Computed values

At the PBEsol level, Ta3Te4 [P63/m, no. 176] shows an elastic constant C33 of 151.2 GPa, an elastic constant C44 of 65.11 GPa, a Poisson's ratio (Hill average) of 0.232, a longitudinal speed of sound in a polycrystal of 3.691 km/s, a transverse speed of sound in a polycrystal of 2.182 km/s and an elastic Debye temperature of 245.8 K.